DFT results

Within HSE06, manganese replacing gallium (Mn_Ga) in ZnInGaO₄ (indium gallium zinc oxide) (space group R3m) (ordered model, neutral, 4 unpaired electrons) is found to have an on-site force constant of Mn along the softest direction of 15.7 eV/Å², an on-site force constant of Mn along the intermediate principal axis of 15.7 eV/Å² and a largest eigenvalue of the on-site force-constant matrix of Mn of 24.5 eV/Å².